Compound, Symmetry, System, Method, Remark, Result
fcc Ru, -, -, DFT-r2SCAN, -, D(E) averaged from about 0.4 eV below to about 0.4 eV above E_F 1.000 states/eV per atom
trigonal Hf₂SSeTe₂, No. 156, "N dopant on a S site (N_S), on 1 of 4 sublattice sites", optB88-vdW, -, D(E) averaged from about 0.4 eV below to about 0.4 eV above E_F 0.202 states/eV per atom
Ni4Bi3AsP4, P1, -, AM05, -, D(E) averaged from about 0.4 eV below to about 0.4 eV above E_F 0.417 states/eV per atom
AgSbTe2, P4/mmm, -, DFT-r2SCAN, -, D(E) averaged from about 0.4 eV below to about 0.4 eV above E_F 0.407 states/eV per atom
rhombohedral CoFe₃, No. 166, "Zn dopant on a Co site (Zn_Co), 20% Zn-doped", DFT (LDA), -, D(E) averaged from about 0.4 eV below to about 0.4 eV above E_F 1.063 states/eV per atom; spin polarisation in the vicinity of the Fermi level -1.81 %; total magnetic moment per cell 38.39 μ_B; maximum atom-resolved spin moment 2.168 μ_B
monoclinic Ni₃PdSi₄, No. 6, -, vdW-DF-cx, -, D(E) averaged from about 0.4 eV below to about 0.4 eV above E_F 0.280 states/eV per atom
orthorhombic BaMoO₃, No. 65, "Sc dopant on a Mo site (Sc_Mo), ε_biaxial = +2%, strain plane (110) in the ordered-cell basis, Sc doping level 16.7%", DFT-PBEsol, -, D(E) averaged from about 0.4 eV below to about 0.4 eV above E_F 0.339 states/eV per atom
C15 HfZn2, Fd-3m, "neutral H interstitial, 24-atom cell", DFT (LDA), "doubtful: the average over energy may be far from the value at the Fermi level itself, and can even change the other way", D(E) averaged from about 0.4 eV below to about 0.4 eV above E_F 0.826 states/eV per atom
Si4Ge3C, P-43m, -, DFT-PBEsol, -, D(E) averaged from about 0.4 eV below to about 0.4 eV above E_F 0.102 states/eV per atom; G_VRH 65.25 GPa; modulus of elasticity (Hill average) 160.7 GPa; ΔE_mix vs. F4̄3m SiGe and F4̄3m SiC 257.4 meV per atom; ν (Hill average) 0.232; empirically estimated Vickers hardness 9.853 GPa
IrCoPd2As2, Pmn21, -, DFT-PBE, -, D(E) averaged from about 0.4 eV below to about 0.4 eV above E_F 0.429 states/eV per atom; G_VRH 45.48 GPa; modulus of elasticity (Hill average) 125.3 GPa
Hf2Zr3TaN6, P3m1, "Nb substituting for Hf (site 2 of 2), 25% Nb", DFT-PBE, -, D(E) averaged from about 0.4 eV below to about 0.4 eV above E_F 0.330 states/eV per atom
orthorhombic Nb₃O₈Ta, No. 65, "neutral Nb vacancy (V_Nb) (site 2 of 2), supercell of 24 atoms", DFT-PBEsol, -, D(E) averaged from about 0.4 eV below to about 0.4 eV above E_F 0.220 states/eV per atom